Computed values

According to RPBE//rev-vdW-DF2, atomic N on CO-precovered Rh(111) (9.9 CO/nm²) (1.01 nm² cell) (remark: the same calculation in rev-vdW-DF2 missed its lab check on clean surfaces) has an E_f (vs. NH3(g), H2(g)) of 1.53 eV and an adsorption energy penalty vs. the clean surface (positive = weaker binding) of 0.77 eV.
At the r2SCAN+rVV10//rev-vdW-DF2 level, the CHCHCHCHCH adsorbate on Ir(100) (remark: the same calculation in rev-vdW-DF2 missed its lab check; some starts fell apart, so it may be short-lived) shows an E_f (vs. CH4(g), H2(g)) of 3.55 eV.